Calculated properties

Calculations on the recoil ejection of F from the surface of fluorinated monoclinic HfO2(001), with 7.6 bridging F per nm², then modified (O replaced by 2 F: 5.7 per nm²) (kick along the outward normal to the F atom, which has 3 F-Hf bonds to the surface and lies 2.37 Å below the highest atom, 1.06 nm² cell at 0 K) with r2SCAN molecular dynamics (remark: not checked against measurements; it passes close to another atom; a weaker kick sends it skimming sideways, and might free it in the end) yield a threshold energy for recoil ejection of 16.3 eV and a recoil-threshold to frozen-atom-removal energy ratio of 2.20.
With r2SCAN molecular dynamics, we obtain for the recoil ejection of TiF from the surface of TiN(100) with each replaced N exchanged for 3 F, 1.4 per nm², starting from the bare surface (kick away from the surface along its normal, on TiF as a whole, 4 Ti-N and 1 Ti-F anchoring bonds, Ti 1.79 Å below the topmost atom, 0.71 nm² cell, 0 K) (remark: not checked against measurements; the threshold for a recoil of one of its atoms alone could be quite different) a threshold energy for recoil ejection of 8.18 eV and a recoil-threshold to frozen-atom-removal energy ratio of 1.14.